Formula	Case	Functional	Remark	Mean In–P back-bond ICOHP on the unmodified surface (bonds that stay intact, surface In later lifted and bonded to 2 added Cl) [eV]	ICOHP on the modified surface averaged over the intact backbonds to P neighbors of a raised surface In bearing 2 added Cl [eV]
InP(110) surface carrying 5.4 adsorbed chlorine atoms per nm², with no adsorbates beforehand	1.47 nm² cell	r2SCAN+rVV10	a rebuilt layer, which a real surface needn't reach; from a provisional projection	-5.07	-3.58